Simulation summary

At the DFT (r2SCAN) level, Rb2ScAlF4Cl4 (space group I4/mmm) shows a hole mass (harmonic mean over directions) of 1.679 m_e, a shear modulus (Hill average) of 29.82 GPa, a Young's modulus (Hill average) of 74.97 GPa, an energy of mixing from RbScF2Cl2 and RbAlF2Cl2 in the P4/mmm structure of -14.36 meV/atom, a Poisson's ratio (Hill average) of 0.257 and a longitudinal speed of sound in a polycrystal of 5.492 km/s.

At the SG4 level, the (001) surface plane of CaLa4N4 (space group I4/m) (7.9 Å thick layer) shows a theoretical band gap of 0.00 eV.

At the HISS level, a sheet of Sb6SSe3Te5 (space group Cm) (2 layers) (remark: doubtful) shows an ionization potential of 5.23 eV.

At the hybrid DFT (HSE06) level, the (010) surface plane of Ca2PbSnO6 (space group P2_1/c) (8.7 Å thick layer) shows a theoretical smallest direct gap of 2.383 eV.